Calculated properties

vdW-DF-cx predicts that As23MoSe24Te12 in Pm, No. 6 (remark: the magnetic order is undecided) has a magnetization M of 0.05 μB per atom. r2SCAN predicts that Ca5In2Pb13 in P4/m, No. 83 has a magnetization M of 0.00 μB per atom. r2SCAN gives C2MgO6Sc6 in Cmcm, No. 63 a magnetization M of 0.00 μB per atom. r2SCAN gives Fe4P2Sc in P42/mnm, No. 136 a magnetization M of 1.42 μB per atom. r²SCAN+rVV10 gives Se12Te17 in P1, No. 1 a magnetization M of 0.00 μB per atom. r2SCAN predicts that orthorhombic perovskite praseodymium gallate (remark: 4f moments left out) has a magnetization M of 0.00 μB per atom. r2SCAN gives Ba4NpO12Sc3 in Im-3m, No. 229 (remark: the magnetic order is undecided) a magnetization M of 0.09 μB per atom. r2SCAN gives BeF4Mg in I41/amd, No. 141 a magnetization M of 0.00 μB per atom. r2SCAN predicts that LiBC in P4/mbm has a magnetization M of 0.00 μB per atom. r²SCAN+D4 gives H2N3Zr2 in R-3m, No. 166 a magnetization M of 0.00 μB per atom. r²SCAN+rVV10 predicts that (NH4)2InCl5·H2O in Pnma, No. 62 has a magnetization M of 0.00 μB per atom. r²SCAN+rVV10 gives Al2N4NaTa in R-3m, No. 166 a magnetization M of 0.00 μB per atom. HSE06 predicts that Sr2O(O2) in I41/amd has a magnetization M of 0.00 μB per atom. r²SCAN+rVV10 gives Al2CrTe4 in P-3m1, No. 164 (remark: the magnetic order is undecided) a magnetization M of 0.57 μB per atom. r2SCAN gives B20Sc11Tl2 in P-6m2, No. 187 a magnetization M of 0.00 μB per atom. r²SCAN+rVV10 predicts that As2Cu2Hf in P-3m1, No. 164 has a magnetization M of 0.00 μB per atom.